[LAK on r2SCAN geometries] amorphous InGaZnO4 of low density (5.53 g/cm³), O atom (neighbours Zn at 1.87 Å (which has 4 O), In at 2.05 Å (4 O), In at 2.10 Å (3 O); 2.97 Å from the defect) at an O vacancy holding one H (charge 0; as H on metal; the missing O was bonded to 1 In, 1 Ga and 2 Zn; nearest metals Ga at 1.9 Å, Zn at 2.0 Å, In at 2.2 Å, Zn at 2.7 Å and Ga at 3.5 Å) (remark: a learned potential made the glass; it may ionize in a larger cell; this form is never the stable one in HSE06): s-orbital spin population in the atom's PAW sphere = 0.006 electrons, p-projected spin density integrated over the atomic PAW sphere = 0.051 electrons